the Ir(acac)(CO)₂* → Ir(acac)(CO)* + CO* step on iridium (111) bearing 7.4 O per nm² (1.61 nm² cell, acac: acetylacetonate) was studied in RPBE//rev-vdW-DF2 (remark: the reactant is unbound in this method, so this means little), where its activation barrier from the adsorbed reactant equals 0.42 eV.
the reaction Ru(acac)2(CO)₂* → Ru(acac)(CO)₂* + acac* on Ru(0001) precovered with 7.5 O per nm² (1.59 nm² cell, acac: acetylacetonate) was studied in RPBE//rev-vdW-DF2 (remark: only an estimate, as no saddle converged; the reactant is unbound in this method, so this means little), where its activation barrier from the adsorbed reactant equals 0.75 eV.